CsCu3Zn2V2O10Cl (space group C2) by r²SCAN → hole mass (at 8° from a) 2.6 m_e, hole mass (at 8° from the normal to the ab plane) 3.3 m_e, hole mass (along b) 3.5 m_e
PaOSI (space group R3m) by r2SCAN+rVV10 → hole mass (in the ab plane) 0.53 m_e, hole mass (along c) 4.1 m_e
Ca2HfVO6 (space group C2/m) by r2SCAN+U → hole mass (along b) 5.4 m_e, hole mass (along c) 9.8 m_e
Ca3NiCl8 (space group R-3m) by r2SCAN+U+rVV10 → hole mass (in the ab plane) 4.2 m_e, hole mass (along c) 1.8 m_e
Y4Te2SeS4 (space group C2/m) by r2SCAN+rVV10 → hole mass (along b) 0.48 m_e, hole mass (at 2° from [101]) 1.2 m_e, hole mass (at 2° from [10−1]) 1.6 m_e
C12H7BrCl2O3S (space group P-1) by r2SCAN+rVV10 → hole mass (along a) 1.7 m_e
C6HOF5 (space group P2_1/c) by r2SCAN+rVV10 → hole mass (along b) 4.5 m_e, hole mass (at 9° from the normal to the bc plane) 23 m_e
Na2Sr3NpS6 (space group C2/m) by r2SCAN+rVV10 → hole mass (along c) 3.9 m_e, hole mass (along b) 38 m_e, hole mass (normal to the bc plane) 48 m_e
Ba4ZrO6 (space group R-3c) by r²SCAN → hole mass (in the ab plane) 3.2 m_e, hole mass (along c) 0.77 m_e
Mg4ZnO4(OH)2 (space group P-3m1) by r2SCAN+rVV10 → hole mass (in the ab plane) 2.1 m_e
HfZrS6 (space group Pm) by r2SCAN+rVV10 → hole mass (along b) 0.44 m_e, hole mass (along a) 1.4 m_e, hole mass (normal to the ab plane) 4.6 m_e
Ca10(AsO4)6(CO3) (space group P1) by r²SCAN → hole mass (along a) 37 m_e